An O atom (of a hydroxyl; neighbours In at 2.26 Å (which has 6 O), In at 2.30 Å (6 O), In at 2.46 Å (6 O); H at 0.970 Å; 0.97 Å from the defect) at interstitial H (charge -1; as a hydroxyl; nearest metals In at 2.5 Å, In at 2.7 Å, Zn at 2.7 Å, In at 2.7 Å and In at 2.9 Å) in amorphous InGaZnO4 with a low mass density of 5.53 g cm⁻³ was studied in HSE06 on r2SCAN geometries (remark: such values missed their lab check; a learned potential made the glass; metals trap two of the electrons, and in HSE06 such forms are almost never as stable as charge +1; includes a lasting rearrangement of the glass; the sign means little, as η is near 1), where its nuclear quadrupole coupling constant C_Q of ¹⁷O equals -6.01 MHz and its EFG asymmetry parameter η equals 0.92.

Within r²SCAN, an O atom (bonded to 1 In, 1 Ga and 1 Zn at 1.83 to 2.09 Å) (the higher in coupling of 2 such) in amorphous In-Ga-Zn-O (In:Ga:Zn = 1:3:6) (quenched structure 4, no defects) (remark: such values missed their lab check; a learned potential made the glass) is found to have a nuclear quadrupole coupling constant C_Q of ¹⁷O of 5.37 MHz and an EFG asymmetry parameter η of 0.22.

Within HSE06 on r2SCAN geometries, an O atom (bonded to 1 In, 2 Ga and 1 Zn at 1.90 to 2.22 Å) in amorphous In-Ga-Zn oxide (In:Ga:Zn = 2:2:1) (defect-free, quenched sample 3) (remark: such values missed their lab check; a learned potential made the glass) is found to have a nuclear quadrupole coupling constant C_Q of ¹⁷O of -2.90 MHz.

An O atom (neighbours In at 2.08 Å (which has 6 O), In at 2.15 Å (4 O), In at 2.15 Å (5 O), In at 2.57 Å (5 O); 3.49 Å from the defect) at an O vacancy (charge 0; the missing O was bonded to 4 In; nearest metals In at 1.9 Å, In at 2.2 Å, In at 2.6 Å, In at 2.7 Å and Zn at 3.2 Å) in amorphous In-Ga-Zn oxide (In:Ga:Zn = 2:1:1) was studied in LAK on r2SCAN geometries (remark: such values missed their lab check; a learned potential made the glass), where its nuclear quadrupole coupling constant C_Q of ¹⁷O equals -2.60 MHz and its EFG asymmetry parameter η equals 0.29.